Calculated properties

| crystal | symmetry | system | method | distance from P to its farthest first-shell neighbor [Å] | perpendicular strain ε_⊥ along the (001) normal [%] |
|---|---|---|---|---|---|
| Ga2Al2N3P | Cmm2 | +0.5% biaxial strain in the (001) plane | r²SCAN | 2.226 | -0.552 |